crystal & symmetry & case & functional & remark & result \\
\hline
Nb4V3Mo2 & #164 & - & r²SCAN+SOC & - & density of states within about 0.2 eV of the Fermi energy 1.102 states/eV per atom \\
TiMoSb & #107 & - & r²SCAN+SOC & - & density of states within about 0.2 eV of the Fermi energy 0.894 states/eV per atom; average band velocity magnitude at E_F 3.759 10⁵ m/s \\
Cd3Zn2Al & #65 & - & DFT-LDA & - & density of states within about 0.2 eV of the Fermi energy 0.300 states/eV per atom \\
TiRhAl & #194 & - & DFT-LDA & - & density of states within about 0.2 eV of the Fermi energy 0.703 states/eV per atom \\
LaIr2B2N & I4/mmm & -0.8% uniaxial strain along [001] & HSE06 hybrid DFT & - & density of states within about 0.2 eV of the Fermi energy 0.095 states/eV per atom; elastic strain energy 0.651 meV/atom; uniaxial stress σ (positive in tension) -1.875 GPa \\
Sc2ZrIn & #123 & biaxially strained by +2% in the (001) plane & r²SCAN+D3(BJ)-ATM & - & density of states within about 0.2 eV of the Fermi energy 0.867 states/eV per atom; average band velocity magnitude at E_F 3.443 10⁵ m/s; elastic strain energy 3.609 meV/atom; mean in-plane stress σ_∥ (positive = tensile) 1.298 GPa \\
Y2CuZnAs2O2 & #115 & biaxially strained by +1.6% in the (110) plane & vdW-DF3-opt2 & - & density of states within about 0.2 eV of the Fermi energy 0.184 states/eV per atom \\
Pt3Cu & I4/mmm & - & r2SCAN meta-GGA & - & density of states within about 0.2 eV of the Fermi energy 1.200 states/eV per atom; average band velocity magnitude at E_F 2.706 10⁵ m/s; Drude ħω_p (rms average over x, y and z) 5.017 eV; in-plane Drude plasma frequency 5.271 eV; ω_p ∥ c 4.465 eV; direction-averaged ρλ 7.697 10⁻¹⁶ Ω m² \\
FeSi2 & Fm-3m & - & MS2 & - & density of states within about 0.2 eV of the Fermi energy 0.902 states/eV per atom; average band velocity magnitude at E_F 4.101 10⁵ m/s \\
Mg2Pd2Al & #71 & - & r²SCAN-L & - & density of states within about 0.2 eV of the Fermi energy 0.381 states/eV per atom \\
RhPb2 & Fm-3m & - & HSE06 hybrid DFT & - & density of states within about 0.2 eV of the Fermi energy 0.401 states/eV per atom; average band velocity magnitude at E_F 9.305 10⁵ m/s \\
Ta8In & I4/mmm & - & MS0 & - & density of states within about 0.2 eV of the Fermi energy 0.931 states/eV per atom \\
Nb3Mn & Cmmm & - & HSE06 hybrid DFT & - & density of states within about 0.2 eV of the Fermi energy 0.653 states/eV per atom; average band velocity magnitude at E_F 5.668 10⁵ m/s \\
TiPdNi2Ge2 & P4mm & - & DFT (PBEsol) & - & density of states within about 0.2 eV of the Fermi energy 1.066 states/eV per atom; arithmetic mean of the Voigt and Reuss shear moduli 41.41 GPa; Young's modulus (Voigt–Reuss–Hill average) 114.9 GPa; elastic modulus C11 196.1 GPa; elastic modulus C12 144.4 GPa; elastic modulus C13 149.2 GPa \\
Nb2Pd & Fmmm & +0.5% biaxial strain in the (100) plane & r²SCAN+rVV10 & - & density of states within about 0.2 eV of the Fermi energy 0.683 states/eV per atom; average band velocity magnitude at E_F 5.299 10⁵ m/s; elastic strain energy 0.457 meV/atom; mean in-plane stress σ_∥ (positive = tensile) 0.882 GPa \\
BaCrNiAs2 & #119 & pressurized to 4 GPa & optPBE-vdW & - & density of states within about 0.2 eV of the Fermi energy 0.489 states/eV per atom; spin polarization around the Fermi energy 64.94 %; largest single-site spin moment (m_max) 2.243 Bohr magnetons \\
β-elemental tin & - & - & LAK & - & density of states within about 0.2 eV of the Fermi energy 0.477 states/eV per atom; average band velocity magnitude at E_F 12.59 10⁵ m/s \\
Zr2V3Ir & #166 & - & MS-PBEl & - & density of states within about 0.2 eV of the Fermi energy 0.619 states/eV per atom \\
CaMgSb & #139 & - & PBEsol+D3 & - & density of states within about 0.2 eV of the Fermi energy 0.252 states/eV per atom \\
Ag2In & #15 & - & HSE06 hybrid DFT & - & density of states within about 0.2 eV of the Fermi energy 0.261 states/eV per atom \\
Y2InP & #166 & - & r2SCAN meta-GGA & - & density of states within about 0.2 eV of the Fermi energy 0.424 states/eV per atom; average band velocity magnitude at E_F 5.681 10⁵ m/s; Drude ħω_p (rms average over x, y and z) 3.925 eV; in-plane Drude plasma frequency 4.259 eV; ω_p ∥ c 3.152 eV; direction-averaged ρλ 19.80 10⁻¹⁶ Ω m² \\
CdSnPAs & #160 & - & DFT (PBEsol) & - & density of states within about 0.2 eV of the Fermi energy 0.093 states/eV per atom; arithmetic mean of the Voigt and Reuss shear moduli 21.52 GPa; Young's modulus (Voigt–Reuss–Hill average) 57.19 GPa; elastic modulus C11 95.78 GPa; elastic modulus C12 51.04 GPa; elastic modulus C13 29.64 GPa \\
YPd & #63 & +1.2% uniaxial deformation along [010] & HSE06 hybrid DFT & - & density of states within about 0.2 eV of the Fermi energy 0.558 states/eV per atom; average band velocity magnitude at E_F 5.502 10⁵ m/s; elastic strain energy 0.711 meV/atom; uniaxial stress σ (positive in tension) 0.885 GPa \\
Ru2RhCo & #10 & - & DFT-LDA & doubtful: the average over energy may be far from the value at the Fermi level itself, and can even change the other way & density of states within about 0.2 eV of the Fermi energy 1.148 states/eV per atom \\
Nb2AlN & P63/mmc & - & r²SCAN+rVV10 & - & density of states within about 0.2 eV of the Fermi energy 0.266 states/eV per atom \\
L12 TiPt3 & #221 & pressurized to 8 GPa & MS-PBEl & - & density of states within about 0.2 eV of the Fermi energy 0.327 states/eV per atom; average band velocity magnitude at E_F 3.138 10⁵ m/s \\
BaRu2AsP & #107 & - & SOGGA & - & density of states within about 0.2 eV of the Fermi energy 0.335 states/eV per atom \\
Hf4C2SbP & #187 & - & WC & - & density of states within about 0.2 eV of the Fermi energy 0.458 states/eV per atom \\
LuPd2Ag & #123 & same cell size and shape as ScPd2Ag & HISS & - & density of states within about 0.2 eV of the Fermi energy 0.233 states/eV per atom; average band velocity magnitude at E_F 3.602 10⁵ m/s \\
ScPdNi4 & #216 & - & SG4 & - & density of states within about 0.2 eV of the Fermi energy 1.161 states/eV per atom; arithmetic mean of the Voigt and Reuss shear moduli 89.04 GPa; Young's modulus (Voigt–Reuss–Hill average) 230.4 GPa; elastic modulus C11 293.9 GPa; elastic modulus C12 132.0 GPa; elastic modulus C44 94.85 GPa \\
Nb2Pt & #140 & - & WC & - & density of states within about 0.2 eV of the Fermi energy 0.965 states/eV per atom \\
BaAu2GaGe & #119 & biaxially strained by -0.75% in the (110) plane & HSE06 hybrid DFT & - & density of states within about 0.2 eV of the Fermi energy 0.377 states/eV per atom; elastic strain energy 0.348 meV/atom; mean in-plane stress σ_∥ (positive = tensile) -0.401 GPa \\